DFT results

formula  space group  system  method  remark  result  experiment
(110)-oriented Ti2TaNbC4 surface  #99  11.0 Å film  GAM  -  workfunction 3.61 eV  -
hcp Au  P63/mmc  (11-20) surface, 4.3 Å film  SevenNet-0 (machine-learned potential)  -  surface energy 0.91 J/m^2  Au (Fm-3m): mean surface energy = 1.41 J/m² (at melting point, in vacuum, zero creep)
L10 PtMn  -  -  AM05  -  density of electronic states g(E) within roughly 0.4 eV on either side of the Fermi level 0.658 states/eV per atom; maximum atom-resolved spin moment 3.412 μ_B  ordered moment = 4.3 μB (for Mn, neutron diffraction)
chalcostibite copper antimony disulfide  #62  -  DFT-LDA  -  electron band mass 0.34 m_0  -
B4AsP3  P-43m  -  LAK  -  photon energy at which the absorption coefficient reaches 10 μm⁻¹ 3.813 eV; reflectivity at 589 nm 25.47 %; refractive index n (λ = 589 nm) 3.038; k (589 nm) 0.009; refractive index n (λ = 193 nm) 4.892; k (193 nm) 3.695  -
Cs2PdTe2  #55  -  HISS  -  hole conductivity effective mass (directional harmonic mean) 1.739 m_0; Hill shear modulus 6.15 GPa; Hill-averaged Young's modulus 16.93 GPa; Poisson's ratio (Voigt–Reuss–Hill average) 0.376; longitudinal sound velocity vl (polycrystalline) 2.379 km s⁻¹; isotropic aggregate VS 1.061 km s⁻¹  -
sodium hexachlorozirconate  #148  isolated sheet, 2 layers  DFT-LDA  doubtful: the result may have an error that comes from the set-up or the analysis  electron band mass 2.23 m_0  -
Ni3PtCu12  #229  -  DFT-LDA  -  calculated E_gap 0.00 eV  -
Ti2Ta2Co  I4/mmm  neutral Co-on-Ta antisite, 25-atom cell, from the pure elements  DFT (r2SCAN)  doubtful  formation energy E_f -0.56 eV  -
Ni5Co3Cu3  #8  -  hybrid DFT (HSE06)  -  net magnetic moment μ 0.93 Bohr magnetons per atom  -
potassium germyl  #6  Sn_Ge, 1 in 6  DFT (r2SCAN)  -  calculated largest gap near EF 3.093 eV; calculated occupied-unoccupied gap 3.093 eV  -
(0001)-oriented Ca3InN3 surface  #176  10.0 Å film  DFT-LDA  doubtful: it includes the strain energy of another functional's geometry  surface energy 0.75 J/m^2  -
ZrPt6Ag  P4/mmm  -  BEEF-vdW  -  density of electronic states g(E) within roughly 0.4 eV on either side of the Fermi level 0.825 states/eV per atom; Hill shear modulus 68.48 GPa; Hill-averaged Young's modulus 182.9 GPa; stiffness matrix element C11 251.0 GPa; stiffness matrix element C12 156.7 GPa; stiffness matrix element C13 150.2 GPa  -
PdAu3Cu2In3  #189  -  DFT (PBEsol)  -  lowest zone-center optical phonon frequency (negative if imaginary) 39.40 1/cm  -
Ta4CN3  #187  -  DFT (r2SCAN)  -  lattice parameter a 2.963 Å; c lattice constant 11.50 Å; mass per unit volume 14.77 g/cm3; ⟨dNN⟩ 2.219 Å; smallest interatomic separation 2.214 Å  -
Hf3Sn2S3Se7  #156  Sb_S (site 2 of 3), 1 in 9  DFT (PBEsol)  doubtful: it includes the strain energy of another functional's geometry  ΔE_sub 3.05 eV  -